Calculated properties

| Formula | Space group | Functional | Remark | Mixing enthalpy with respect to Cm MgAgInSe3 and Cm MgAgInS3 [meV/atom] |
|---|---|---|---|---|
| AgInMgSSe2 | Cm, no. 8 | SCAN | doubtful: it includes the strain energy of another functional's geometry | 11.67 |